{"formula": "BaLaZnIn3", "sg": "#156", "xc": "DFT (r2SCAN)", "remark": "doubtful: the cell and its end members may not have kept one structure", "alloy formation enthalpy from the P6/mmm parent compounds BaLaZn4 and BaLaIn4 [meV/atom]": -62.39}